{"compound": "Mg2ZnO3", "space_group": "P-3m1", "method": "r2SCAN, from the elastic constants", "longitudinal sound speed of a polycrystal [km/s]": 8.12, "shear sound speed of a polycrystal [km/s]": 4.68, "Debye temperature from the elastic constants [K]": 727}